Simulation summary

[HSE06+D3(BJ)] C4H5NO4S (P-1) (remark: doubtful): direction-averaged hole mass mh (harmonic mean) = 7.627 m_e